Computed values

An In atom (neighbours O at 2.06, 2.11, 2.14, 2.26 and 2.38 Å; nearest metal In at 3.37 Å; 3.55 Å from the defect) at an O vacancy (charge +2; the missing O was bonded to 4 In; nearest metals In at 2.3 Å, In at 2.5 Å, In at 2.7 Å, In at 2.8 Å and Zn at 3.1 Å) in amorphous InZnO_x (In/Zn = 1/1) was studied in r²SCAN (remark: such values missed their lab check, which had only other elements; a learned potential made the glass; includes a lasting rearrangement of the glass), where its quadrupole coupling C_Q of ¹¹⁵In equals 333 MHz and its field-gradient asymmetry η equals 0.74.
Within optB86b-vdW on r2SCAN geometries, vacancy-mediated migration of Na in TiRu (Pm-3m) (on the Ru sublattice, in a pair with one Ru vacancy) (remark: not checked against measurements; an upper bound; activation energies built on it missed their lab check) is found to have a migration barrier (in all three dimensions) of 3.91 eV and a top of the highest hop in which the guest moves (above the lowest guest-vacancy pair) of 1.69 eV.
Within HSE06 + transition-state theory with r2SCAN prefactors, H interstitial in an amorphous In-Si mixed oxide (In:Si = 5:1 by moles of metal) (model 3 (155 atoms/cell)) (remark: a learned potential made the glass; the activation energy is too high, to judge by measurements on In-Ga-Zn oxides) is found to have a log10 of the defect's diffusivity in cm²/s (at 400 °C, Fermi level at the conduction band minimum, with trapping at charge -1) of -12.0.
a single Zr adatom at an A step (with a square microfacet) of Cu(111) was studied in PBEsol (remark: the same calculation in r2SCAN+rVV10 missed its lab check on metal adatoms; the adatom is metastable, as it's lower once it enters or rearranges the surface), where its adsorption energy at the step's foot, from the free atom (negative if bound) equals -6.076 eV.
The band of the Mo-O stretch of O bonded to Mo (the higher in wavenumber of 2 such; one mode per cell) at the reacting site after the step O-SiMe3* + MoO2Cl2 → O-MoO2Cl* + SiMe3Cl (earlier: SiMe3(NMe2) binds at O-H and loses NMe2 as HNMe2) on α-cristobalite SiO2(101) with 4.9 single silanols per nm² (1.6 nm² cell) was studied in PBEsol (remark: not checked against measurements; the product may have lower forms), where its infrared intensity (per cell, field normal to the surface) equals 280 km/mol.
SiH3N(CH3)2* scission to SiH2N(CH3)2* + H* over Ni-terminated δ-phase Ni2Si (100) (lattice axes b < a < c) carrying 3.8 preadsorbed N(CH3)2 per nm² (slab cell with a surface area of 1.05 nm²) was studied in RPBE//rev-vdW-DF2 (remark: the surface itself rearranges; the layer rearranges into a higher form than its reference, and a lower one may exist), where its energy of the transition state relative to the gas-phase reactant equals 0.50 eV and its energy of the transition state less that on the clean surface, both relative to the gas equals 1.57 eV.
A Hf atom (bonded to 4 N, and to O of the surface) of intact adsorbed Hf(NEtMe)4 on In2O3(111) (bixbyite, clean surface) (coverage 0.56 × 10¹⁴ cm⁻²) was studied in HSE06 ΔSCF on r2SCAN+rVV10 geometries (remark: its lab check passed, but had no case like this; its calibration, in a metal, may not carry over; less sure for a transition metal in a compound), where its core-level Hf 4f7/2 binding energy (from the vacuum level of the adsorbate-free surface, calibrated to one measured line) equals 20.87 eV.
Within transition-state theory with Eckart tunneling on ωB97M-V//ωB97X-D3(BJ), the gas-phase ligand exchange Ir(acac)(cod) + Al(CH3)3 → Ir(CH3)(cod) + Al(acac)(CH3)2 (acac: acetylacetonate, cod: 1,5-cyclooctadiene) (remark: not checked against measurements; a lower saddle may exist; overstated, as the saddle lies below the reactants; the pair may be trapped as a complex) is found to have a log10 of the reaction probability per collision (100 °C, high-pressure limit) of -0.1, a log10 of the reaction probability per collision (200 °C, high-pressure limit) of -0.9, a log10 of the reaction probability per collision (300 °C, high-pressure limit) of -1.8 and a log10 of the reaction probability per collision (400 °C, high-pressure limit) of -2.5.
A Ga atom (bonded to 5 O; 3.48 Å from the defect) at interstitial H (charge +1; as a hydroxyl; nearest metals Ga at 2.3 Å, Ga at 2.4 Å, Ga at 2.7 Å, Ga at 3.0 Å and Ga at 3.0 Å) in amorphous In-Ga-Zn oxide (In:Ga:Zn = 1:4:1) was studied in LAK on r2SCAN geometries (remark: such values missed their lab check; a learned potential made the glass), where its quadrupole coupling C_Q of ⁷¹Ga equals -10.7 MHz.
An O atom (neighbours Ga at 1.89 Å (which has 4 O), Ga at 1.99 Å (5 O), In at 2.20 Å (6 O), In at 2.31 Å (7 O); 2.47 Å from the defect) at interstitial H (charge -1; as H on metal; nearest metals Ga at 1.7 Å, In at 2.0 Å, Ga at 2.6 Å, In at 3.6 Å and Ga at 3.7 Å) in amorphous InGaO_x (In/Ga = 3/1) was studied in HSE06 on r2SCAN geometries (remark: such values missed their lab check; a learned potential made the glass; usually not the lowest form at this charge), where its quadrupole coupling C_Q of ¹⁷O equals -1.96 MHz and its field-gradient asymmetry η equals 0.73.
Within r²SCAN, a Zn atom (bonded to 4 O; 3.92 Å from the defect) at an O vacancy holding two H (charge +2; as one H on metal and a hydroxyl; the missing O was bonded to 2 In and 1 Zn; nearest metals Zn at 1.9 Å, In at 2.0 Å, In at 2.0 Å, In at 3.2 Å and Zn at 3.9 Å) in amorphous InZnO_x (In/Zn = 1/2) (remark: not checked against measurements; a learned potential made the glass; without the cell's charged background, about 0.2 eV higher per unit of positive charge; with the core hole its sign may differ) is found to have an initial-state Zn 1s binding-energy shift (relative to its element's mean in the defect-free film) of -0.13 eV and an initial-state Zn 1s binding-energy shift (relative to the same atom without the defect) of 0.07 eV.
Within r²SCAN, interstitial Si near the interface of HfO2/SiO2 on Si(001) (2.6 Å into the amorphous SiO2 from interface 1, the upper (001) face of Si against SiO2, bonded to 2 O at charge +2, bonded to 1 O + 2 Si at charge -2, Fermi level at the VBM of Si, against Si) (remark: one site in one model; includes a wider rearrangement of the stack; the defect moves or rebonds away from this site; not checked against measurements) is found to have a formation energy (charge 0) of 1.92 eV and a formation energy (charge -1) of 2.86 eV.
Within LAK on r2SCAN geometries, an O atom (bonded to 1 Ga and 2 Zn; 2.86 Å from the defect) at two interstitial H from a split H2 (charge 0; as one H on metal and a hydroxyl; the metals nearest to either H are Zn at 1.7 Å, Zn at 1.8 Å, Ga at 2.3 Å, Zn at 2.5 Å and In at 2.7 Å) in a-InGaZnO (In:Ga:Zn = 1:3:6) (remark: such values missed their lab check; a learned potential made the glass) is found to have a quadrupole coupling C_Q of ¹⁷O of 4.74 MHz.
gaseous ZnMe(OSiH3) (name: methyl(siloxo)zinc) was studied in binary-encounter-Bethe (BEB) theory on G0W0 levels//ωB97X-D3(BJ) (remark: not checked against measurements), where its total electron-impact ionization cross section at 100 eV equals 11.5 Å², its total electron-impact ionization cross section at 200 eV equals 9.66 Å², its total electron-impact ionization cross section at 500 eV equals 6.11 Å² and its total electron-impact ionization cross section at 1000 eV equals 3.86 Å².
Within r²SCAN, an O atom (bonded to 1 In, 1 Ga and 2 Zn; to 2 In, 1 Ga and 1 Zn without the defect; 3.39 Å from the defect) at an O vacancy (charge 0; the missing O was bonded to 2 In and 2 Zn; nearest metals In at 1.9 Å, In at 1.9 Å, Zn at 2.2 Å, Zn at 2.3 Å and Ga at 3.4 Å) in amorphous InGaZnO4 generated with a cooling rate of 3 K/ps (remark: not checked against measurements; a learned potential made the glass; with the core hole its sign may differ) is found to have an initial-state O 1s binding-energy shift (relative to its element's mean in the defect-free film) of -0.18 eV and an initial-state O 1s binding-energy shift (relative to the same atom without the defect) of -0.34 eV.
Within RPBE//r2SCAN+rVV10, the reaction C2H4(g) → C2H4* (addition to dangling bonds; one C atom bonds to each site) at two top atoms that face each other across a trough (bare Ge and bare Ge) on Si(110) surface with all other surface sites capped by H (in-plane supercell area 1.25 nm²) (remark: not checked against measurements) is found to have an adsorption energy before reaction (negative if bound) of 0.17 eV and a reaction energy (from the separated reactants to the product) of -1.49 eV.
An H atom (neighbours In at 1.89 Å (which has 5 O), In at 1.92 Å (5 O); nearest O at 2.37 and 2.51 Å) at an O vacancy with one H 3.6 Å away (charge 0; as H on metal; the missing O was bonded to 4 In; the metals nearest to the vacant site are In at 2.0 Å, In at 2.2 Å, In at 2.4 Å, In at 2.5 Å and In at 3.5 Å) in amorphous InZnO_x (In/Zn = 5/1) was studied in r²SCAN (remark: a learned potential made the glass; it may ionize in a larger cell; this form is never the stable one in HSE06), where its net s spin on the atom (in its PAW sphere) equals 0.005 electrons.
a substitutional H on an O site in amorphous indium yttrium oxide (In/Y = 5/1) (two H–In bonds (1.81 Å, 2.00 Å), first O neighbour of H at 2.47 Å, defect in the -1 charge state) was studied in r²SCAN (remark: a learned potential made the glass; this method's wavenumbers just missed their lab check), where its highest harmonic wavenumber of H equals 1595 cm-1 and its Bader charge of H equals -0.45 e.
O-site F adjacent to a H interstitial in ordered Hf0.5Zr0.5O2 (Pc) (O site, 1 Hf + 2 Zr neighbours at a mean 2.11 Å, net moment 0 μB at charge +2 and 1 μB at charge +1) was studied in DD-r2SCAN (remark: one charge is never the lowest (negative U); the pair isn't bound at some charges), where its mass-weighted displacement ΔQ between the charge states (+2/+1) equals 2.03 amu^½ Å and its largest displacement of an atom between the charge states (+2/+1) equals 0.19 Å.
Within PBEsol, a single Ir adatom on Zr(0001) is found to have a distance to the nearest Zr atom (at the easiest hop's saddle) of 2.47 Å, a height above the clean surface's outermost atom (at the easiest hop's saddle) of 1.75 Å and a magnitude of its Hirshfeld spin moment (at the easiest hop's saddle) of 0.00 μB.
Within HSE06, Ga-site Pt in ZB GaAs (charge -2, spin 1/2, about Cs symmetry, nucleus: Ga with 4 As at 2.44 to 2.48 Å, 4.02 Å from the atom with the most spin, mean of 2 alike) (remark: the isotropic part lacks core polarization) is found to have a principal ⁶⁹Ga hyperfine value (smallest in size) of 35.9 MHz, a principal ⁶⁹Ga hyperfine value (middle in size) of 38.7 MHz and a principal ⁶⁹Ga hyperfine value (largest in size) of 47.4 MHz.
The recoil ejection of Mg from the surface of MgO(100), initially bare, with O swapped for 2 Cl at 5.7 nm⁻² (Mg sitting 1.42 Å below the top atom, 6-fold coordinated to substrate Cl, kicked straight out along the normal, lateral cell area 1.41 nm², 0 K) was studied in r2SCAN+rVV10 on r2SCAN geometries (remark: not checked against measurements), where its frozen-atom removal energy (to take neutral Mg far away with every atom frozen) equals 9.69 eV.
Within CCSD(T)//ωB97X-D3(BJ), Ru(OH)Cl3 + H2O → Ru(OH)2Cl2 + HCl (gas-phase protonolysis) (remark: the same calculation in ωB97M-V missed its lab check on transition metals' reaction enthalpies) is found to have a reaction enthalpy at 298 K of 12.8 kJ/mol.
Within r2SCAN+rVV10, ZrN (100) surface, bare before adsorption, with 9.5 × 10¹⁴ Br atoms/cm² adsorbed (0.84 nm² slab cell) is found to have a work function of 5.55 eV and a change in work function from the unmodified surface of 3.26 eV.